Computed values

| formula | case | functional | result |
|---|---|---|---|
| gaseous TiCl3(O2CH) | name: trichloro(formato)titanium | ωB97X-D3(BJ) | Hirshfeld charge on the Ti atom 0.48 e; least positive Hirshfeld charge on one Cl atom -0.13 e; most positive Hirshfeld charge on one Cl atom -0.11 e; Hirshfeld charge on the formato ligand -0.13 e |
| gaseous TiCp(OMe)3 | name: (cyclopentadienyl)trimethoxotitanium | ωB97X-D3(BJ) | Hirshfeld charge on the Ti atom 0.52 e; Hirshfeld charge on the cyclopentadienyl ligand 0.02 e; least positive Hirshfeld charge on one methoxo ligand -0.19 e; most positive Hirshfeld charge on one methoxo ligand -0.17 e |
| gaseous TiCpMe3⁺ | doublet, rearranged, cation of: (cyclopentadienyl)trimethyltitanium | ωB97X-D3(BJ) | Hirshfeld charge on the Ti atom 0.44 e; Hirshfeld spin population on the Ti atom 0.91 |
| gaseous TiMeF3⁺ | doublet, cation of: trifluoro(methyl)titanium | ωB97X-D3(BJ) | Hirshfeld charge on the Ti atom 0.97 e; Hirshfeld charge on the methyl ligand 0.43 e; Hirshfeld charge on each F atom -0.13 e; Hirshfeld spin population on the Ti atom 0.27; Hirshfeld spin population on the methyl ligand 0.74; Hirshfeld spin population on each F atom 0.00 |
| gaseous Ti(OiPr)⁺ | triplet, cation of: isopropoxotitanium | ωB97X-D3(BJ) | Hirshfeld charge on the Ti atom 0.98 e; Hirshfeld charge on the isopropoxo ligand 0.02 e; Hirshfeld spin population on the Ti atom 2.00; Hirshfeld spin population on the isopropoxo ligand 0.00 |
| gaseous TiOCl2 | name: dichlorooxotitanium | ωB97X-D3(BJ) | Hirshfeld charge on the Ti atom 0.73 e; Hirshfeld charge on the O atom -0.34 e; Hirshfeld charge on each Cl atom -0.19 e |